{"compound": "combined e⁻ and H⁺ addition to [TiOF(OH)₃]²⁻ forming [TiF(OH)₄]²⁻ in aqueous solution", "method": "LC-ωPBE-D3(BJ)/SMD//B3LYP-D4 with no outer waters", "remark": "the same calculation in ωB97M-V/SMD missed its lab check; the method's mean absolute error on like measurements is 0.44 V", "standard reduction potential vs. SHE [V]": -0.56}